Computed values

[LDA] tetragonal ordered ZnS0.2Te0.8 (No. 82) (remark: without LO-TO splitting): top optical phonon = 301 cm-1
[PET-OMAD-S (machine-learned potential)] tetragonal CZTSe (Cu2ZnSnSe4) (No. 121): mean lattice thermal conductivity at 300 K = 6.950 W/(m K), lattice thermal conductivity across the c axis at 300 K = 7.124 W/(m K), lattice thermal conductivity along the c axis at 300 K = 6.604 W/(m K), mean lattice thermal conductivity at 300 K with a single isotope of each element = 7.048 W/(m K); vs experimental value: thermal conductivity 3.2 W/(m K) (stannite, 298 K)
[r2SCAN] hexagonal Ag-In compound Ag5In (No. 189): density of states within about 0.2 eV of the Fermi level = 0.263 states/eV per atom
[PBEsol] hexagonal LiIrTe2 (lithium iridium telluride) (No. 194): lowest optical phonon at the zone centre (negative if imaginary) = -43.54 cm⁻¹